formula; symmetry; case; theory; HSE06 absorption coefficient at 589 nm [per μm]; electronic contribution to the relative permittivity from HSE06 bands at the independent-particle level; Abbe number from the HSE06 band structure
LiLuO6Ti2; Pmc21; wavelength: 589; HSE06 with independent particles; 0; 4.45; 27.8
MgNb6O16; P1; wavelength: 589; HSE06 with independent particles; 0; 4.84; 24.0